DFT results

Formula, Space group, Case, Method, Remark, Result
MgO, "Fm-3m, no. 225", "Ag-on-Mg substitution, charge +2, spin 1/2, about D4h symmetry, nucleus: O with 5 Mg at 2.11 to 2.13 Å and 1 Ag at 2.17 Å, 2.17 Å from the atom with the most spin, mean of 2 alike", HSE06, -, isotropic ¹⁷O hyperfine coupling a -53.7 MHz; axial ¹⁷O hyperfine coupling b (A∥ = a + 2b) -41.1 MHz; quadrupole coupling eQVzz/h of ¹⁷O -5.37 MHz; field-gradient asymmetry η 0.00; net spin on the atom (in its Voronoi cell) 0.245 electrons; net s spin on the atom (in its PAW sphere) 0.008 electrons
monoclinic ZrO2, "P2_1/c, no. 14", "pair made of a Ca-on-Zr substitution and an O vacancy, charge +1, spin 1/2, on the O site with 3 Zr at a mean 2.09 Å, about C1 symmetry, nucleus: O with 3 Zr at 2.03 to 2.17 Å, 2.96 Å from the atom with the most spin", r2SCAN on HSE06 geometries, this charge is never the stable one; in a test radical the isotropic part was over 25% off the all-electron value, isotropic ¹⁷O hyperfine coupling a -4.19 MHz; axial ¹⁷O hyperfine coupling b (A∥ = a + 2b) -4.73 MHz
C, Fd-3m, "O on C's site next to Sn on C's site, charge +1, spin 1/2, about Cs symmetry, nucleus: O with 2 C at 1.45 Å and 1 Sn at 1.88 Å, part of the defect, 2.09 Å from the atom with the most spin", r2SCAN on HSE06 geometries, in a test radical the isotropic part was over 25% off the all-electron value, isotropic ¹⁷O hyperfine coupling a -220 MHz; axial ¹⁷O hyperfine coupling b (A∥ = a + 2b) -11.4 MHz
α-Al2O3, -, "Co interstitial defect, charge +2, spin 3/2, about Ci symmetry, nucleus: O with 4 Al at 1.90 to 2.09 Å and 1 Co at 1.98 Å, 1.98 Å from the atom with the most spin, mean of 2 alike", r2SCAN on HSE06 geometries, in a test radical the isotropic part was over 25% off the all-electron value, isotropic ¹⁷O hyperfine coupling a -15.6 MHz; axial ¹⁷O hyperfine coupling b (A∥ = a + 2b) -4.19 MHz
cubic In2O3, -, "pair made of a Zn-on-In substitution and a Zn-on-In substitution, charge -1, spin 1/2, on the In site with 6 O at a mean 2.18 Å and the In site with 6 O at a mean 2.19 Å, about C1 symmetry, nucleus: O with 1 Zn at 2.07 Å and 2 In at 2.25 Å, with the most spin", DD-PBE0 on HSE06 geometries, this charge is never the stable one, isotropic ¹⁷O hyperfine coupling a -36.3 MHz; axial ¹⁷O hyperfine coupling b (A∥ = a + 2b) -111 MHz; quadrupole coupling eQVzz/h of ¹⁷O -12.9 MHz; net spin on the atom (in its Voronoi cell) 0.736 electrons
rutile TiO2, P42/mnm, "Tc on Ti's site, charge -1, spin 1, about D2h symmetry, nucleus: O with 2 Ti at 1.87 to 1.94 Å and 1 Tc at 2.05 Å, 2.05 Å from the atom with the most spin, mean of 4 alike", DD-PBE0 on HSE06 geometries, -, isotropic ¹⁷O hyperfine coupling a -0.33 MHz; axial ¹⁷O hyperfine coupling b (A∥ = a + 2b) -2.62 MHz; quadrupole coupling eQVzz/h of ¹⁷O -2.62 MHz; net spin on the atom (in its Voronoi cell) 0.040 electrons
Si2N2O, "Cmc2_1, no. 36", "Mn-on-Si substitution, charge 0, spin 3/2, about C1 symmetry, nucleus: O with 1 Si at 1.62 Å and 1 Mn at 1.77 Å, 1.77 Å from the atom with the most spin", HSE06, -, isotropic ¹⁷O hyperfine coupling a -6.37 MHz; axial ¹⁷O hyperfine coupling b (A∥ = a + 2b) -4.57 MHz; quadrupole coupling eQVzz/h of ¹⁷O -3.67 MHz; field-gradient asymmetry η 0.30; net spin on the atom (in its Voronoi cell) 0.084 electrons; net s spin on the atom (in its PAW sphere) 0.002 electrons
wurtzite ZnO, "P6_3mc, no. 186", "Mo-on-Zn substitution, charge +3, spin 1/2, about Cs symmetry, nucleus: O with 1 Mo at 1.96 Å and 3 Zn at 2.09 to 2.13 Å, 1.96 Å from the atom with the most spin", PBEsol on HSE06 geometries, -, isotropic ¹⁷O hyperfine coupling a 0.01 MHz; axial ¹⁷O hyperfine coupling b (A∥ = a + 2b) -9.38 MHz; quadrupole coupling eQVzz/h of ¹⁷O 1.21 MHz; net spin on the atom (in its Voronoi cell) 0.063 electrons
monoclinic HfO2, -, "pair made of a Lu-on-Hf substitution and a Zr-on-Hf substitution, charge +1, spin 1, about C1 symmetry, nucleus: O with 3 Hf at 2.04 to 2.17 Å, 2.61 Å from the atom with the most spin", HSE06, -, isotropic ¹⁷O hyperfine coupling a -8.66 MHz; axial ¹⁷O hyperfine coupling b (A∥ = a + 2b) -9.22 MHz; quadrupole coupling eQVzz/h of ¹⁷O -1.91 MHz; field-gradient asymmetry η 0.51; net spin on the atom (in its Voronoi cell) 0.108 electrons; net s spin on the atom (in its PAW sphere) 0.003 electrons
ordered Hf0.5Zr0.5O2, "Pc, no. 7", "pair made of a Ga-on-Hf substitution and a Ta-on-Hf substitution, polar orthorhombic phase, Hf and Zr in alternate (001) planes, charge +1, spin 1/2, about C1 symmetry, nucleus: O with 1 Ga at 2.02 Å, 1 Zr at 2.35 Å and 1 Hf at 2.37 Å, with the most spin", DD-PBE0 on HSE06 geometries, "a lower, rearranged state exists", isotropic ¹⁷O hyperfine coupling a -44.3 MHz; axial ¹⁷O hyperfine coupling b (A∥ = a + 2b) -118 MHz; quadrupole coupling eQVzz/h of ¹⁷O -12.5 MHz; net spin on the atom (in its Voronoi cell) 0.785 electrons
beta-Ga2O3, -, "pair made of a Be-on-Ga substitution and a Li-on-Ga substitution, charge -2, spin 1/2, on the Ga site with 4 O at a mean 1.84 Å and the Ga site with 6 O at a mean 2.00 Å, about C1 symmetry, nucleus: O with 1 Be at 1.69 Å, 1 Ga at 1.88 Å and 1 Li at 2.26 Å, with the most spin", DD-PBE0 on HSE06 geometries, -, isotropic ¹⁷O hyperfine coupling a -55.6 MHz; axial ¹⁷O hyperfine coupling b (A∥ = a + 2b) -133 MHz; quadrupole coupling eQVzz/h of ¹⁷O -13.7 MHz; net spin on the atom (in its Voronoi cell) 0.877 electrons
hexagonal La2O3, P-3m1, "Co on La's site, charge -2, spin 1, about C1 symmetry, nucleus: O with 1 Co at 2.29 Å and 5 La at 2.54 to 2.84 Å, 2.29 Å from the atom with the most spin", HSE06, -, isotropic ¹⁷O hyperfine coupling a -12.4 MHz; axial ¹⁷O hyperfine coupling b (A∥ = a + 2b) -3.14 MHz; quadrupole coupling eQVzz/h of ¹⁷O -0.74 MHz; field-gradient asymmetry η 0.49; net spin on the atom (in its Voronoi cell) 0.027 electrons; net s spin on the atom (in its PAW sphere) 0.003 electrons
ZrSiO4, I41/amd, "F on O's site next to N on O's site, charge -1, spin 1/2, about Cs symmetry, nucleus: O with 1 Si at 1.61 Å and 2 Zr at 2.19 to 2.21 Å, 2.21 Å from the atom with the most spin, mean of 2 alike", DD-PBE0 on HSE06 geometries, this charge is never the stable one, isotropic ¹⁷O hyperfine coupling a 5.71 MHz; axial ¹⁷O hyperfine coupling b (A∥ = a + 2b) -1.95 MHz; net spin on the atom (in its Voronoi cell) 0.042 electrons
alpha-quartz SiO2, P3221, "Mg on Si's site next to Sn on Si's site, charge -1, spin 1/2, about C1 symmetry, nucleus: O with 1 Sn at 1.93 Å and 1 Mg at 2.01 Å, with the most spin", DD-PBE0 on HSE06 geometries, "HSE06, which gave the structure, may spread the hole too far", isotropic ¹⁷O hyperfine coupling a -69.7 MHz; axial ¹⁷O hyperfine coupling b (A∥ = a + 2b) -111 MHz; quadrupole coupling eQVzz/h of ¹⁷O 10.9 MHz; net spin on the atom (in its Voronoi cell) 0.736 electrons
cubic Y2O3, "Ia-3, no. 206", "pair made of a Ca-on-Y substitution and a Si-on-Y substitution, charge -1, spin 1/2, on the Y site with 6 O at a mean 2.28 Å and the Y site with 6 O at a mean 2.28 Å, about C1 symmetry, nucleus: O with 4 Y at 2.21 to 2.30 Å, 4.18 Å from the atom with the most spin", r2SCAN on HSE06 geometries, this charge is never the stable one; in a test radical the isotropic part was over 25% off the all-electron value, isotropic ¹⁷O hyperfine coupling a -16.0 MHz; axial ¹⁷O hyperfine coupling b (A∥ = a + 2b) -3.04 MHz
HfSiO4, "I4_1/amd, no. 141", "Zn-on-Hf substitution, charge -1, spin 1/2, about Cs symmetry, nucleus: O with 1 Si at 1.63 Å and 2 Hf at 2.12 to 2.30 Å, 2.64 Å from the atom with the most spin, mean of 2 alike", r2SCAN on HSE06 geometries, this charge is never the stable one; in a test radical the isotropic part was over 25% off the all-electron value, isotropic ¹⁷O hyperfine coupling a -8.00 MHz; axial ¹⁷O hyperfine coupling b (A∥ = a + 2b) -9.02 MHz